First-principles data

strontium nickel rhodium arsenide Sr2NiRh4As3 in #115; r2SCAN meta-GGA; Sr 4d projected DOS at the Fermi level (states/eV per Sr atom): 0.35; Ni 3d projected DOS at the Fermi level (states/eV per Ni atom): 0.76; Rh 4d projected DOS at the Fermi level (states/eV per Rh atom): 0.56; As 4s projected DOS at the Fermi level (states/eV per As atom): 0.028; As 4p projected DOS at the Fermi level (states/eV per As atom): 0.45